r²SCAN+rVV10 run on bare amorphous HfO2 substrate, bis(ethylcyclopentadienyl)ruthenium adsorbed, 1.19 nm² cell (remark: crowded by its periodic images; one patch of a glass that a learned potential made) finished: shortest distance from the molecule's C to the surface's Hf = 2.60 Å, net Bader charge of the adsorbed molecule = 0.08 e
transition-state theory on r²SCAN+rVV10 run on bare TiN(100), reaction [C3H7O]* + MoO2Cl2 → Cl* + [C3H7O]MoO2Cl at a full inhibitor layer of isopropanol (bound by iPrOH → C3H7O* + ½ H2; 5.0 per nm²), less one molecule per cell,, 1.78 nm² cell, gas at 10 Pa (remark: not checked against measurements; in the adsorbed product the ligand only bridges to the surface; with estimated vibrations) finished: log10 of the net rate per site in s⁻¹, ignoring competing reactions (250 °C) = 2.1, log10 of the net rate per site in s⁻¹, ignoring competing reactions (400 °C) = 4.1, log10 of the net rate per site in s⁻¹, ignoring competing reactions (550 °C) = 4.1
transition-state theory on HSE06-D3(BJ)//r²SCAN+rVV10 run on amorphous SiO2 with 4.1 F per nm², reaction MoOCl4 → MoOCl4* (with its Mo=O added across a bond of the surface's Si, which opens), 1.45 nm² cell, gas at 10 Pa (remark: r2SCAN+rVV10 missed its lab check on sticking probabilities; a higher saddle may lie on the way; one patch of a glass that a learned potential made; the product can fall back, so it assumes a further step that takes 1 s; the slab has a lower form; with estimated vibrations) finished: log10 of the net rate per site in s⁻¹, ignoring competing reactions (150 °C) = -15.1, log10 of the net rate per site in s⁻¹, ignoring competing reactions (250 °C) = -14.9, log10 of the net rate per site in s⁻¹, ignoring competing reactions (350 °C) = -14.7, log10 of the net rate per site in s⁻¹, ignoring competing reactions (450 °C) = -14.6